Simulation summary

WC predicts that ordered Ga0.5Al0.5Sb (P-4m2) has a calculated electronic band gap of 0.3 eV.